Compound & Symmetry & System & Functional & Remark & Result \\
\hline
wurtzite gallium nitride & P6$_3$mc, #186 & In$_{\mathrm{Ga}}$, charge 0, atom: Ga with 4 N at 1.94 to 1.97 Å, 5.2 Å from the defect & DFT-r2SCAN & - & QTAIM atomic charge of Ga in the ground state 1.61 e; change in Ga Bader charge relative to the perfect crystal 0.00 e \\
bare a-InGaZnO$_4$ surface & - & surface Ga atom (bonded to 4 O, and to C of the adsorbate; 1.6 Å below the adsorbate-free surface's top heavy atom) beside intact adsorbed (3-dimethylaminopropyl)dimethylindium, adsorbate coverage of 0.86 per nm² & r2SCAN on r2SCAN+rVV10 geometries & one small patch, and a learned potential made the glass; partly dissociated, with a bond stretched by over 18%; at best metastable, as a reacted form is lower & Q$_{Bader}$ of Ga (ground state) 1.72 e; Bader charge of Ga with the core hole (hole charge included) 2.05 e \\
β-gallium(III) oxide & - & (C$_{\mathrm{O}}$–Ge$_{\mathrm{Ga}}$) defect complex, charge -1, on the O site with 4 Ga at 1.87 to 2.07 Å and the Ga site with 4 O at 1.84 to 1.87 Å, atom: Ga with 1 C at 1.95 Å and 5 O at 1.96 to 2.23 Å, 1.9 Å from the defect & DFT-r2SCAN & - & QTAIM atomic charge of Ga in the ground state 1.81 e; change in Ga Bader charge relative to the perfect crystal -0.19 e \\